Calculated properties

HSE06 gives Va$_\text{Hf}$ in monoclinic hafnium zirconate in Pc (polar orthorhombic phase, Hf and Zr in alternate (001) planes, charge -1, spin 1/2, about C1 symmetry, nucleus: Zr with 7 O at 2.05 to 2.33 Å, 4.18 Å from the atom with the most spin) (remark: the state is in doubt; the isotropic part lacks core polarization) a Zr-91 spin-dipolar hyperfine constant A$_{dip}$ (A∥ = A$_{iso}$ + 2A_dip) of -0.17 MHz.
PBEsol on HSE06 geometries gives the (C$_\text{O}$–Va$_\text{O}$) defect complex in baddeleyite (zirconium(IV) oxide) (charge -1, spin 1/2, on the O site with 4 Zr at a mean 2.21 Å and the O site with 3 Zr at a mean 2.09 Å, about C1 symmetry, nucleus: Zr with 5 O at 2.07 to 2.32 Å and 1 C at 2.10 Å, 3.47 Å from the atom with the most spin) (remark: hardly checked against measurements for such a metal; the orbital term is left out, and may be large; the isotropic part lacks core polarization) a Zr-91 spin-dipolar hyperfine constant A$_{dip}$ (A∥ = A$_{iso}$ + 2A_dip) of -7.45 MHz.